rhombohedral Ti3Ru4Cu (R-3m, No. 166) was studied in GGA-PBEsol, where its formation energy equals -0.47 eV per atom.
cubic La6Sc2SO (Fm-3m, No. 225) was studied in LAK (remark: doubtful: it includes the strain energy of another functional's geometry), where its formation energy equals -1.01 eV per atom.
Within GW (G0W0@PBE), cubic LiCdCl3 (Pm-3m, No. 221) (remark: doubtful: differences from other cells or methods may come from unequal k-meshes, smearings or other settings) is found to have a calculated smallest direct gap of 5.026 eV.
Within HSE, rhombohedral In3Al2P2Sb3 (R3m, No. 160) is found to have a calculated band gap of 0.00 eV.
Within HISS, Al2Sn2Se3S (Fmm2) (-4.5% uniaxial strain along [010], other dimensions held) is found to have a density of states within about 0.2 eV of the Fermi level of 0.197 states/eV per atom, an energy relative to the unstrained cell of 9.353 meV/atom and a uniaxial stress, positive in tension of -2.946 GPa.
tetragonal MgY2Ag (P4/mmm, No. 123) was studied in HSE, where its formation energy equals -0.24 eV per atom.
tetragonal IrPt4 (I4/m, No. 87) was studied in DFT-LDA, where its volume equals 14.7 Å³ per atom.
monoclinic SrVP2O8 (C2/m, No. 12) was studied in rVV10, where its net magnetic moment equals 0.08 μB per atom.
Within r²SCAN, monoclinic AlGaV2O8 (Cm, No. 8) is found to have a volume of 11.0 Å³ per atom.
Within HSE, tetragonal Sr4LaZn (P4/mmm, No. 123) is found to have a density of states within about 0.4 eV of the Fermi level of 1.162 states/eV per atom.
tetragonal Zr4AuZn3 (P4/mmm, No. 123) was studied in HSE, where its density of states within about 0.2 eV of the Fermi level equals 0.460 states/eV per atom.
VO (P4/nmm) was studied in r²SCAN-L, where its calculated band gap equals 0.00 eV.
tetragonal GaAl4As2Sb3 (I-4m2, No. 119) was studied in r²SCAN, where its transverse speed of sound in a polycrystal equals 2.910 km/s and its elastic Debye temperature equals 321.8 K.
Within HSE, Ti2W3 (R-3m) (+2% biaxial strain in the (0001) plane) is found to have a density of states within about 0.2 eV of the Fermi level of 0.840 states/eV per atom, an energy relative to the unstrained cell of 12.30 meV/atom and a mean in-plane stress, positive in tension of 6.314 GPa.
Within SCAN, orthorhombic Nb2H (C222, No. 21) is found to have a density of states within about 0.2 eV of the Fermi level of 0.579 states/eV per atom and a mean Fermi velocity of 5.016 10⁵ m/s.
Within GGA-PBEsol, orthorhombic Zr2Ti3VO2 (Imm2, No. 44) ([010] axis strained uniaxially by -3.6%) is found to have a lowest optical phonon at the zone centre (negative if imaginary) of 147.5 cm⁻¹.